DFT results

Crystal & Space group & System & Method & Remark & Result & expt. \\
\hline
InGa$_{5}$P$_{5}$As & P3m1 & neutral antisite gallium on the arsenic sublattice, 48 atoms/cell & GGA-PBE & - & average outward relaxation of the first-neighbor shell around the defect 0.012 Å; largest atomic shift in the host crystal 0.084 Å & - \\
Cr$_{4}$Mo$_{3}$WN$_{8}$ & P$\bar{3}$m1 & - & GGA-PBE & doubtful & ΔE$_{f}$ -0.40 eV per atom & - \\
PdNiGeSi(010) slab & Pmn2$_{1}$ & 16.6 Å slab & PBE+rVV10L & doubtful: it includes the strain energy of another functional's geometry & γ$_{surf}$ 1.54 J m-2 & - \\
layered hexagonal aluminium nitride(10$\bar{1}$0) slab & - & 11.5 Å slab & GGA-PBE & - & nearest-neighbor distance averaged over all atoms 1.902 Å; geometric slab thickness excluding atomic radii 9.647 Å; minimum atomic pair distance r$_{min}$ 1.875 Å & - \\
barium tungsten oxide(110) slab & I4$_{1}$/amd & 5.7 Å slab & GGA-PBE & - & ionization potential 6.60 eV & - \\
TaNbWC3 & Imm2 & (010) surface, 8.9 Å film & GGA-PBE & - & γ$_{surf}$ 1.42 J m-2 & - \\
luzonite-type In$_{0.25}$Ga$_{0.75}$As & - & tin at the gallium position, site fraction 1/12 & GGA-PBEsol & - & calculated energy of the lowest unoccupied state relative to the highest occupied state 0.000 eV & - \\
Sr$_{2}$ZrTiO$_{6}$(100) slab & I4/m & 8.4 Å slab & PET-MAD-S 1.6+D3(BJ) (machine-learned potential) & - & γ$_{surf}$ 1.47 J m-2 & - \\
gallium monotelluride & - & two-dimensional (2D) nanosheet, in-plane strain ε$_{xx}$ = ε$_{yy}$ = +2.4% & HSE06 & - & E$_{vac}$ − E$_{CBM}$ 3.82 eV & - \\
CoNiGeSi(001) slab & P2$_{1}$/m & 17.5 Å slab & r²SCAN & - & mean density of states in a window of roughly ±0.2 eV centred on E$_{F}$ 0.400 states/eV per atom & - \\
InGaSc$_{6}$N$_{8}$ & Fmm2 & - & PET-MAD-S 1.6 (machine-learned potential) & - & Hill shear modulus 70.66 GPa; aggregate Young's modulus Y (VRH) 184.4 GPa; maximum zone-centre phonon frequency ω$_{max}$ of the modelled cell 635.6 cm^-1; ΔH$_{mix}$ relative to GaSc$_{3}$N$_{4}$ (Pmm2) and InSc$_{3}$N$_{4}$ (Pmm2) -2.402 meV atom⁻¹; Poisson's ratio ν$_{H}$ in the Hill approximation 0.305; longitudinal sound speed in the polycrystalline material 7.527 km s⁻¹ & - \\
Si$_{7}$Ge$_{4}$Sn$_{3}$ & Cm & - & HSEsol & - & calculated energy band gap 0.78 eV & - \\
ordered W$_{0.75}$Mo$_{0.25}$S$_{2}$ & Imm2 & neutral tungsten vacancy defect (site 1 of 2), 24-atom supercell, referenced to the pure elements & PBE+D3(BJ) & - & E$_{f}$ 6.68 eV & - \\
HfTaNb$_{4}$N$_{6}$ & Pm & - & r²SCAN & - & cell parameter a 2.995 Å; b lattice parameter 5.565 Å; cell length c 7.914 Å & - \\
BaAl4 & I4/mmm & Si substituting for Al (4-fold site), 3.12% Si & GGA-PBEsol & - & mean density of states in a window of roughly ±0.4 eV centred on E$_{F}$ 0.298 states/eV per atom & - \\
SiC & C2 & - & GGA-PBEsol & - & ρ 3.151 g/cm^3; nearest-neighbor distance averaged over all atoms 1.803 Å; mean C–neighbor distance (4 nearest neighbors) 1.814 Å & SiC (α, P63mc): density 3190 kg/m³, or 3.19 g/cm³ (ceramic) \\
Al2GaP3 & P3m1 & Si substituting for Al (site 2 of 2), 1 in 8 & GGA-PBE & - & energy of substitution 1.76 eV & - \\
ordered Mg$_{0.75}$Cd$_{0.25}$O & P3m1 & - & HSE06 & - & calculated energy band gap 2.65 eV & - \\
Pt2Se3Te & - & sheet & GGA-PBEsol & - & calculated energy of the lowest unoccupied state relative to the highest occupied state 0.073 eV & - \\
Na$_{2}$Li$_{2}$TaNb$_{3}$O$_{12}$ & R3 & - & LDA & - & electron effective mass 1.24 m_e & - \\
Hg$_{2}$PBr(11$\bar{2}$0) slab & R3m & 8.6 Å slab & GGA-PBEsol & - & E$_{vac}$ − E$_{CBM}$ 4.13 eV & - \\
ordered W$_{0.5}$Mo$_{0.5}$Te$_{2}$ & - & two-dimensional (2D) nanosheet & LAK & - & ionization potential 4.74 eV & - \\
TaSiC$_{2}$ & P6$_{3}$mc & chromium at the tantalum position, site fraction 1/8 & GGA-PBE & - & cell parameter a 3.200 Å; cell length c 11.05 Å; doped-site bond distance d$_{avg}$, averaged over the 4 nearest neighbours 2.007 Å; relative variation of the volume per atom -1.482 % & - \\
1T-cobalt ditelluride & - & - & rev-vdW-DF2 & - & mean density of states in a window of roughly ±0.2 eV centred on E$_{F}$ 0.502 states/eV per atom; average v$_{F}$ 5.703 10⁵ m/s & - \\
stannic sulfide & I4$_{1}$/amd & phosphorus at the sulfur position, site fraction 1/16 & HSE06@PBE & - & calculated width of the largest electronic gap close to E$_{F}$ 0.771 eV; calculated energy of the lowest unoccupied state relative to the highest occupied state 0.771 eV; total magnetic moment per cell 0.999 μB; max. atomic spin moment m$_{s}$ 0.244 μB & undoped SnS2 (hexagonal, P-3m1): band gap 2.3 eV \\
cubic barium difluoride(111) slab & - & 14.4 Å slab & GGA-PBE & - & E$_{vac}$ − E$_{CBM}$ 1.15 eV & - \\
Li$_{2}$Pd$_{4}$ZnSn & R$\bar{3}$m & silver at the zinc position, site fraction 1/4 & PET-OMAD-S (machine-learned potential) & - & energy of substitution 1.13 eV & - \\
Sr$_{3}$Zn$_{6}$Sb$_{2}$As$_{4}$ & C2/m & - & PET-OMAD-S (machine-learned potential) & - & transverse acoustic velocity v$_{T}$ in polycrystalline form 2.184 km s⁻¹; Debye temperature Θ$_{D}$ from the average sound velocity 253.9 K & - \\
Ti$_{2}$CrN$_{3}$(010) slab & Immm & 8.3 Å slab & PET-OMat-S (machine-learned potential) & - & γ$_{surf}$ 0.85 J m-2 & - \\
o-silicon monophosphide & - & two-dimensional (2D) nanosheet, 1-layer-thick film & MACE-MPA-0+D3(BJ) (machine-learned potential) & - & energy of cleavage 0.49 J m-2 & - \\
ordered Zr$_{0.25}$Hf$_{0.75}$O$_{2}$ & Pmmm & neutral oxygen vacancy defect (site 1 of 4), 24 atoms/cell & PBEsol0 & - & calculated width of the largest electronic gap close to E$_{F}$ 2.976 eV; calculated energy of the lowest unoccupied state relative to the highest occupied state 2.185 eV & - \\
Hf$_{2}$CoPt$_{3}$Si$_{4}$ & Cm & - & GGA-PBEsol & - & mean Pt–neighbor distance (4 nearest neighbors) 2.408 Å & - \\